Simulation summary

DFT-r2SCAN predicts that Ir<sub>2</sub>RuTi [P4/mmm] has a resistivity times mean free path along worst axis of 6.27 ×10⁻¹⁶ Ω m². r2SCAN+U gives MnLi<sub>2</sub>P<sub>2</sub>O<sub>7</sub> [P2<sub>1</sub>/c] a magnetisation of 0.44 T. r2SCAN+rVV10 shifted to the HSE06 gap gives K2PmErTe4 [P2/m] (remark: 4f levels left out) a calculated onset above band gap of 0.83 eV, an onset of direct absorption at 10 per μm of 2.85 eV, a direct absorption at 589 nm of 0.13 per μm and an efficiency of an ideal solar cell 0.5 μm thick by direct absorption of 9.3 %. DFT-r2SCAN gives Ba4Bi3CuO12 [Im-3m] a states at Fermi level with spin-orbit coupling of 0.11 per eV per atom. DFT-r2SCAN predicts that ZrYP<sub>2</sub> [P4/mmm] has a states at the Fermi level per eV per atom of its element (Y 4d) of 0.29, a states at the Fermi level per eV per atom of its element (Zr 4d) of 0.71 and a states at the Fermi level per eV per atom of its element (P 3p) of 0.11. DFT-r2SCAN gives ZnAuAg<sub>2</sub> [P4/mmm] a unscreened plasma energy of free electrons of 8.51 eV, a plasmonic quality −ε1/ε2 at 633 nm of 2.5, a sunlight absorbed by an opaque piece of 17 %, a daylight through a 10 nm film of 40 %, a width of hyperbolic range of 0.00 eV and a mean interband ε2 from 800 to 2500 nm of 20. DFT-r2SCAN gives ordered Ta<sub>0.5</sub>Nb<sub>0.5</sub>Co [P2<sub>1</sub>/m] (remark: metallic, and in good metals electrons carry most of the heat) a bulk over shear modulus of 2.54, a longitudinal sound speed of 5.23 km/s, a transverse sound speed of 2.66 km/s, a mean sound speed of 2.98 km/s, a Debye temperature of 366 K and a minimum lattice thermal conductivity of 1.0 W/(m K). DFT-r2SCAN predicts that aluminum monophosphide [P4<sub>2</sub>/mnm] has a formation energy of -0.7 eV per atom. Experiment gives AlP (cubic, F-43m) a formation enthalpy of -164.4 kJ/mol (298 K). r2SCAN+rVV10 predicts that NpAg<sub>2</sub>K<sub>2</sub>Te<sub>4</sub> [C2/m] has a mean Bader charge (K) of 0.80 e, a mean Bader charge (Ag) of 0.08 e, a mean Bader charge (Np) of 1.70 e and a mean Bader charge (Te) of -0.86 e. r2SCAN+rVV10 shifted to the HSE06 gap predicts that C<sub>10</sub>H<sub>4</sub>Cl<sub>8</sub>N<sub>2</sub>Zn [P4<sub>2</sub>nm] has a refractive index at long wavelengths of 1.81, an electronic permittivity of 3.27, a refractive index at 589 nm of 1.86, a birefringence at long wavelengths of 0.066, a birefringence at 589 nm of 0.075 and a Abbe number of 23. DFT-r2SCAN gives ZnRh<sub>2</sub>Sr<sub>3</sub> [R-3c] a shear modulus of 20.9 GPa, a Young's modulus of 54.5 GPa, a Poisson ratio of 0.31, a density of 5.34 g/cm³, a hydrostatic bulk modulus of 45.5 GPa and a universal anisotropy index of 0.65. DFT-r2SCAN predicts that PdNiTe<sub>3</sub> [Pm] has a plasma frequency of 3.60 eV, a rms Fermi velocity of 4.93 ×10⁵ m/s, a resistivity times mean free path of 20.2 ×10⁻¹⁶ Ω m², a lowest plasma frequency of 2.57 eV, a highest plasma frequency of 4.12 eV and a resistivity times mean free path along best axis of 16.1 ×10⁻¹⁶ Ω m². DFT-r2SCAN predicts that Ni5Cu6 [C2/m] has an elastic constant (C46) of -0.1 GPa. r2SCAN+rVV10 predicts that RbK2Hg2Br7 [I4/mmm] has an energy above hull of 58 meV/atom, a cohesive energy of 2.44 eV/atom, a density of 4.53 g/cm³ and a formation energy with spin-orbit coupling of -1.224 eV/atom. DFT-r2SCAN predicts that MnCuAl2 [P4/mmm] has a formation energy of -0.3 eV per atom. DFT-r2SCAN predicts that IrCa<sub>3</sub>Sr<sub>6</sub> [Cmcm] has a nearest neighbours (Ca–Ir) of 2.74 Å, a nearest neighbours (Sr–Ir) of 2.90 Å, a nearest neighbours (Ca–Ca) of 4.04 Å and a nearest neighbours (Sr–Ca) of 4.05 Å.